rVV10 gives ScBrI2 [C2/m] a mean electron effective mass of 0.97 m_e.

r²SCAN+rVV10 predicts that Sr₅Sb₂OTe [No. 123] has a mean electron effective mass of 0.25 m_e.

DFT-PBEsol gives MgPb₃S₃Se [No. 160] a mean electron effective mass of 0.25 m_e.

LMBJ gives ZnPSeS₂ [No. 12] a mean electron effective mass of 0.36 m_e.

DFT-HSE06 predicts that Li₆AsO₅I [No. 216] has a mean electron effective mass of 0.50 m_e.

mTASK predicts that MgSiO₃ [No. 11] has a mean electron effective mass of 0.49 m_e.

DFT-PBEsol gives ordered BiTa₀.₅Nb₀.₅O₄ [No. 5] a mean electron effective mass of 1.29 m_e.

DFT-PBEsol gives AgIn4AlSe8 [P-42m] a mean electron effective mass of 0.10 m_e.

DFT-PBEsol gives KRb₂TeF [No. 123] a mean electron effective mass of 0.25 m_e.

DFT-r2SCAN predicts that AgInSiTe₄ [No. 82] (remark: doubtful) has a mean electron effective mass of 0.30 m_e.

AM05 predicts that SrCaNBr [No. 166] has a mean electron effective mass of 0.56 m_e.

DFT-r2SCAN predicts that MgPb₄S₅ [No. 71] has a mean electron effective mass of 0.24 m_e.

DFT-r2SCAN predicts that CdHgZnSe₃ [No. 44] has a mean electron effective mass of 0.06 m_e.

DFT-r2SCAN predicts that ZnCd₅S₄Te₂ [No. 1] has a mean electron effective mass of 0.13 m_e.

r²SCAN-L gives ordered Mg₀.₅Cd₀.₅S₀.₂₅Te₀.₇₅ [No. 25] a mean electron effective mass of 0.18 m_e.

DFT-r2SCAN predicts that CdLa₂SiO₆ [No. 148] has a mean electron effective mass of 0.77 m_e.

DFT-PBEsol predicts that SrPbF₆ [No. 225] has a mean electron effective mass of 0.91 m_e.

DFT-r2SCAN gives Fr3YF6 [I4/m] a mean electron effective mass of 0.41 m_e.

N12 predicts that Sb3AsNb4O16 [P1] (remark: doubtful) has a mean electron effective mass of 1.79 m_e.

DFT-PBEsol predicts that RbPN₂ [No. 140] has a mean electron effective mass of 0.40 m_e.

DFT-r2SCAN gives ordered Ga₀.₆In₀.₄As₀.₈Sb₀.₂ [No. 8] a mean electron effective mass of 0.02 m_e.

r²SCAN+rVV10 predicts that CaBa₂Br₆ [No. 166] has a mean electron effective mass of 0.89 m_e.

DFT-PBEsol gives ordered Sc₀.₅In₀.₂₅Al₀.₂₅N [No. 166] a mean electron effective mass of 0.52 m_e.

vdW-DF-C09 predicts that MgSc₂GeO₆ [No. 146] has a mean electron effective mass of 0.80 m_e.